DFT results

Task: estimate the r²SCAN result for Ag₃Pt (space group No. 221) (remark: doubtful: it includes the strain energy of another functional's geometry).
Answer: enthalpy of mixing ΔH_mix with respect to pure Fm3̄m silver and Fm3̄m platinum -22.00 meV atom⁻¹